First-principles data

| Formula | Space group | Method | Result |
|---|---|---|---|
| RhPdCu6 | #123 | r2SCAN | color coordinate L* 82; a* 1; colour coordinate b* 4; chroma C* 4 |
| LaMn2Si3 | #63 | r2SCAN | D(EF) 0.33 per eV per atom |
| Sr5Tl3 | #140 | r2SCAN | n(Tl 6s) per atom summed over filled states 1.7; EF-referenced center of mass of the occupied Tl 6s partial DOS -6.33 eV; n(Tl 6p) per atom summed over filled states 3.2; EF-referenced center of mass of the occupied Tl 6p partial DOS -0.96 eV |
| Mg2RhO2(BO3) | #55 | r2SCAN | volume 9.6 A^3/atom |